Computed values

4H-carborundum (space group P6₃mc), boron–fluorine complex (B_{C}–F_{C}), 4H polytype, charge +1, spin 1/2, on the quasi-cubic site of C and the quasi-cubic site of C, about C1 symmetry, nucleus: C with 4 Si at 1.84 to 1.89 Å, 1.84 Å from the atom with the most spin by HSE06 (remark: this charge is never the stable one) => principal ¹³C hyperfine value (smallest in size) 4.66 MHz, principal ¹³C hyperfine value (middle in size) 5.14 MHz, principal ¹³C hyperfine value (largest in size) 14.6 MHz, core-polarization part of the isotropic ¹³C hyperfine coupling -2.32 MHz
carbon (space group Fd3̄m), nitrogen interstitial defect, charge 0, spin 1/2, about C2v symmetry, nucleus: C with 4 C at 1.50 to 1.55 Å, 3.54 Å from the atom with the most spin, mean of 4 alike by HSE06 => principal ¹³C hyperfine value (smallest in size) 8.35 MHz, principal ¹³C hyperfine value (middle in size) 8.48 MHz, principal ¹³C hyperfine value (largest in size) 12.0 MHz, core-polarization part of the isotropic ¹³C hyperfine coupling -0.73 MHz
m-hafnium dioxide, carbon–fluorine complex (C_{O}–F_{O}), charge 0, spin 1/2, on the O site with 4 Hf at a mean 2.20 Å and the O site with 3 Hf at a mean 2.08 Å, about C1 symmetry, nucleus: C with 4 Hf at 2.18 to 2.24 Å, part of the defect and with the most spin by HSE06 (remark: this charge is never the stable one) => principal ¹³C hyperfine value (smallest in size) -37.1 MHz, principal ¹³C hyperfine value (middle in size) -37.4 MHz, principal ¹³C hyperfine value (largest in size) 137 MHz, core-polarization part of the isotropic ¹³C hyperfine coupling -66.9 MHz
quartz (silicon(IV) oxide) (space group P3₂21), carbon–carbon complex (C_{Si}–C_{Si}), charge +1, spin 1/2, about C1 symmetry, nucleus: C with 3 O at 1.20 to 1.34 Å, part of the defect, 2.62 Å from the atom with the most spin by HSE06 => principal ¹³C hyperfine value (smallest in size) -1.01 MHz, principal ¹³C hyperfine value (middle in size) -1.09 MHz, principal ¹³C hyperfine value (largest in size) 1.71 MHz, core-polarization part of the isotropic ¹³C hyperfine coupling 0.02 MHz